gas-phase dissociative ionization e⁻ + Rh(Me-amd)(CO) → Rh(CO)⁺ + Me-amd + 2 e⁻, Me-amd: N,N'-dimethylacetamidinato by B2GP-PLYP-D3(BJ)//ωB97X-D3(BJ) (remark: not checked against measurements) -> thermodynamic threshold (T = 0 K) 11.34 eV
e + MoO₂H₂ → O + Mo(O)H₂+ + 2e (dissociative ionization, gas phase) by CCSD(T)//ωB97X-D3(BJ) (remark: not checked against measurements; some of this molecule's thresholds have a large triples correction) -> thermodynamic threshold (T = 0 K) 14.87 eV
O⁻ formation from gaseous SO₂Cl₂ by electron-induced ion-pair dissociation, leaving SOCl₂⁺ by CCSD(T)//ωB97X-D3(BJ) (remark: not checked against measurements) -> thermodynamic threshold (T = 0 K) 13.37 eV
the gas-phase dissociative ionization e⁻ + In(NH2) → In⁺ + NH2 + 2 e⁻ by CCSD(T)//ωB97X-D3(BJ) (remark: not checked against measurements) -> thermodynamic threshold (T = 0 K) 8.81 eV
the gas-phase ion-pair formation e⁻ + AlH2(OiPr) → AlH2⁻ + OiPr⁺ (rearranged) + e⁻ by CCSD(T)//ωB97X-D3(BJ) (remark: not checked against measurements) -> thermodynamic threshold (T = 0 K) 9.64 eV
gas-phase dissociative ionization e⁻ + Ir(hfac)(CO) → Ir(hfac) + CO⁺ + 2 e⁻, hfac: hexafluoroacetylacetonato by ωB97M-V//ωB97X-D3(BJ) (remark: not checked against measurements) -> thermodynamic threshold (T = 0 K) 17.02 eV
the gas-phase dissociative ionization e⁻ + C5Me5 → C9H12⁺ (SMILES CC1=C(C)C(C)=C(C)[C]1) + CH3 + 2 e⁻, parent molecule: pentamethylcyclopentadienyl radical by ωB97M-V//ωB97X-D3(BJ) (remark: not checked against measurements; a ground state's spin is unsure) -> thermodynamic threshold (T = 0 K) 11.72 eV
the gas-phase dissociative ionization e⁻ + BiF2 → BiF + F⁺ + 2 e⁻ by B2GP-PLYP-D3(BJ)//ωB97X-D3(BJ) (remark: not checked against measurements) -> thermodynamic threshold (T = 0 K) 21.15 eV
gas-phase ion-pair formation e⁻ + ZnCl(hfac) → Zn(hfac)⁺ + Cl⁻ + e⁻, hfac: hexafluoroacetylacetonato by PBE0-D3(BJ)//ωB97X-D3(BJ) (remark: not checked against measurements) -> thermodynamic threshold (T = 0 K) 8.74 eV
reaction SbFBr(g) + e⁻ → SbBr⁻(g) + F(g) by B2GP-PLYP-D3(BJ)//ωB97X-D3(BJ) (remark: not checked against measurements) -> thermodynamic threshold (T = 0 K) 2.75 eV
the gas-phase dissociative ionization e⁻ + Mo(NtBu)Me → Mo(NtBu)⁺ + CH3 + 2 e⁻ by r2SCAN-D4//ωB97X-D3(BJ) (remark: not checked against measurements) -> thermodynamic threshold (T = 0 K) 8.64 eV
gas-phase dissociative ionization e⁻ + (SiMe2OMe)2O → (CH3)2SiOSi(CH3)2OCH3 + OCH3⁺ (rearranged) + 2 e⁻, parent molecule: 1,3-dimethoxytetramethyldisiloxane by r2SCAN-D4//ωB97X-D3(BJ) (remark: not checked against measurements) -> thermodynamic threshold (T = 0 K) 12.32 eV
Br⁻ formation from gaseous AlBr₃(CO) by electron-induced ion-pair dissociation, leaving AlBr₂(CO)⁺ by r2SCAN-D4//ωB97X-D3(BJ) (remark: not checked against measurements) -> thermodynamic threshold (T = 0 K) 7.93 eV
gas-phase dissociative electron attachment e⁻ + ZnMe(NC4H8) → Zn(NC4H8) + CH3⁻, ligand: pyrrolidino by r2SCAN-D4//ωB97X-D3(BJ) (remark: not checked against measurements) -> thermodynamic threshold (T = 0 K) 3.09 eV
S⁻ formation from gaseous CoS₂ by electron-induced ion-pair dissociation, leaving CoS⁺ by r2SCAN-D4//ωB97X-D3(BJ) (remark: not checked against measurements; a ground state's spin is unsure) -> thermodynamic threshold (T = 0 K) 9.08 eV
formation of neutral Cl and a weakly bound [SnCl₃(thf)]⁻ fragment cluster by DEA to SnCl₄(thf) in the gas phase, thf: tetrahydrofuran by ωB97M-V//ωB97X-D3(BJ) (remark: not checked against measurements) -> thermodynamic threshold (T = 0 K) -0.31 eV